compound, symmetry, theory, result
Zr2CN, P4/mmm, DFT-PBEsol, resistivity at 300 K 13.1 μΩ cm
K2Zn2O3 (potassium zinc oxide), P2_1/c, r2SCAN+rVV10, energy of formation -1.59 eV per atom
B4 Li2 O7, I4_1cd, DFT (r2SCAN), electronic permittivity by r2SCAN 2.51
MgHgPb intermetallic, P4mm, DFT (r2SCAN), share of sunlight that a flat surface absorbs 18 %; plasmonic quality −ε1/ε2 at 532 nm 1.79; reflectance at 532 nm 83 %; transmittance of daylight through a film 10 nm thick 15 %; contrast of the reflectance between polarisations at 532 nm 3 points; ratio of the second-greatest to the greatest of the three principal plasma energies 1